Task: estimate the r²SCAN result for monoclinic Zn2Pt2Pd5 [Cc].
Answer: formation energy per atom -0.29 eV/atom